First-principles data

formula; space group; case; functional; result
calcium hafnium oxide CaHfO; P3m1, trigonal; no spin; r²SCAN; "calculated density 7.72 g/cm3; E_coh 5.84 eV atom⁻¹; DOS at E_F 0.25 per eV per atom"
lithium magnesium iron oxide Li2MgFeO4; C2221, orthorhombic; -; r2SCAN+U; "calculated density 3.77 g/cm3; energy above the convex hull of competing phases 5 meV per atom"
lanthanum niobium selenide LaNbSe4; P21/c, monoclinic; -; r2SCAN+rVV10; "calculated density 5.98 g/cm3; energy above the convex hull of competing phases 91 meV per atom; E_coh 5.07 eV atom⁻¹; DOS at E_F 0.07 per eV per atom"
ruthenium indium antimonide Ru2InSb5; Pc, monoclinic; -; r2SCAN+rVV10; "calculated density 8.43 g/cm3; energy above the convex hull of competing phases 58 meV per atom; E_coh 3.97 eV atom⁻¹; DOS at E_F 0.15 per eV per atom"
scandium niobate; Pnc2, orthorhombic; -; r2SCAN+U; calculated density 4.78 g/cm3
hafnium oxide Hf3O5; P21, monoclinic; -; r²SCAN; "calculated density 10.43 g/cm3; energy above the convex hull of competing phases 48 meV per atom; E_coh 7.68 eV atom⁻¹; DOS at E_F 0.06 per eV per atom"
tantalum silicide Ta4Si; C2, monoclinic; -; r²SCAN; "calculated density 14.52 g/cm3; energy above the convex hull of competing phases 88 meV per atom; E_coh 7.60 eV atom⁻¹; DOS at E_F 0.61 per eV per atom"
Sr3SnO4; P4/mmm; -; r²SCAN; "calculated density 5.44 g/cm3; energy above the convex hull of competing phases 205 meV per atom; E_coh 4.94 eV atom⁻¹"
NiIr7 intermetallic; Fm-3m, cubic; -; r²SCAN; "calculated density 20.95 g/cm3; energy above the convex hull of competing phases 19 meV per atom; E_coh 6.80 eV atom⁻¹; DOS at E_F 0.74 per eV per atom"
InTi4N5; P-3m1; -; r²SCAN; "calculated density 5.55 g/cm3; energy above the convex hull of competing phases 50 meV per atom; E_coh 6.06 eV atom⁻¹; DOS at E_F 0.24 per eV per atom"
MgFeAg2; Cmcm; -; r²SCAN; "calculated density 7.50 g/cm3; energy above the convex hull of competing phases 68 meV per atom; E_coh 3.08 eV atom⁻¹; DOS at E_F 0.37 per eV per atom"
strontium titanium oxide SrTiO2; P4/mmm, tetragonal; -; r2SCAN+U; "calculated density 4.92 g/cm3; energy above the convex hull of competing phases 82 meV per atom; DOS at E_F 0.22 per eV per atom"
yttrium chromium germanide Y6CrGe; P21/m, monoclinic; -; r²SCAN; "calculated density 4.72 g/cm3; E_coh 4.23 eV atom⁻¹; DOS at E_F 0.682 per eV per atom"
B2 AuZn; Pm-3m; -; r²SCAN; "calculated density 13.96 g/cm3; energy above the convex hull of competing phases 10 meV per atom; E_coh 2.67 eV atom⁻¹; DOS at E_F 0.23 per eV per atom"
Ni2Mn3O8; P43212; -; r²SCAN; "calculated density 5.11 g/cm3; energy above the convex hull of competing phases 109 meV per atom; E_coh 4.91 eV atom⁻¹"
Sb3ScTe6; C2/m, monoclinic; -; r2SCAN+rVV10; "calculated density 6.02 g/cm3; energy above the convex hull of competing phases 19 meV per atom; E_coh 3.20 eV atom⁻¹"